Calculated properties

RhNi in C2 by r2SCAN -> maximum ρλ over the transport axes 11.4 ×10⁻¹⁶ Ω m², degree of transport spin polarisation -13 %
LuMn6Ge6 in P6/mmm by r2SCAN -> maximum ρλ over the transport axes 93.4 ×10⁻¹⁶ Ω m²
SrAuBi2 in Cmcm by r2SCAN+rVV10 -> maximum ρλ over the transport axes 87.0 ×10⁻¹⁶ Ω m²
InRh$_3$Mg$_2$ in Cmmm by r2SCAN -> maximum ρλ over the transport axes 11.7 ×10⁻¹⁶ Ω m²
double perovskite IrMgEu$_2$O$_6$ by r2SCAN -> maximum ρλ over the transport axes 59.4 ×10⁻¹⁶ Ω m², degree of transport spin polarisation 100 %
AlRu$_3$Nb$_2$ in Cmmm by r2SCAN -> maximum ρλ over the transport axes 49.2 ×10⁻¹⁶ Ω m²
In$_3$Au$_4$Sb$_3$ in P3m1 by r2SCAN -> maximum ρλ over the transport axes 22.5 ×10⁻¹⁶ Ω m²
Zr$_5$ScC$_6$ in C2/m by r2SCAN -> maximum ρλ over the transport axes 18.7 ×10⁻¹⁶ Ω m²
Pd$_8$La$_3$Ca in R3m by r2SCAN -> maximum ρλ over the transport axes 22.7 ×10⁻¹⁶ Ω m²
AgRhMg$_2$ in P4/mmm by r2SCAN -> maximum ρλ over the transport axes 29.3 ×10⁻¹⁶ Ω m²
Hf2Co12Si7 in P-6 by r2SCAN -> maximum ρλ over the transport axes 46.9 ×10⁻¹⁶ Ω m², degree of transport spin polarisation 27 %
InRhSm in P-62m by r2SCAN -> maximum ρλ over the transport axes 25.1 ×10⁻¹⁶ Ω m²
SnNb in Cmcm by r2SCAN -> maximum ρλ over the transport axes 69.7 ×10⁻¹⁶ Ω m²
In$_{11}$Sr$_3$ in Immm by r2SCAN -> maximum ρλ over the transport axes 24.6 ×10⁻¹⁶ Ω m²
In$_3$Hf$_2$ in Fdd2 by r2SCAN -> maximum ρλ over the transport axes 29.2 ×10⁻¹⁶ Ω m²
PtRh$_2$Y$_3$ in P4/mmm by r2SCAN -> maximum ρλ over the transport axes 15.6 ×10⁻¹⁶ Ω m²
Ru$_5$HfSc$_4$ in P4/mmm by r2SCAN -> maximum ρλ over the transport axes 9.44 ×10⁻¹⁶ Ω m²
Pt$_3$PdSb$_8$ in R-3 by r2SCAN -> maximum ρλ over the transport axes 87.5 ×10⁻¹⁶ Ω m²
Zr3TiIn in Cmcm by r2SCAN -> maximum ρλ over the transport axes 33.8 ×10⁻¹⁶ Ω m²
Ga$_4$Ag$_2$Mg$_3$ in C2/m by r2SCAN -> maximum ρλ over the transport axes 22.0 ×10⁻¹⁶ Ω m²
Ta$_2$AgTe$_4$ in Pm by r2SCAN+rVV10 -> maximum ρλ over the transport axes 69.6 ×10⁻¹⁶ Ω m²
Ni$_2$ScSi in P6$_3$/mmc by r2SCAN -> maximum ρλ over the transport axes 22.2 ×10⁻¹⁶ Ω m²
Zn$_2$IrSr in Cmcm by r2SCAN -> maximum ρλ over the transport axes 27.4 ×10⁻¹⁶ Ω m²
ZnRu$_5$Zr$_2$B$_2$ in P4/mbm by r2SCAN -> maximum ρλ over the transport axes 17.2 ×10⁻¹⁶ Ω m²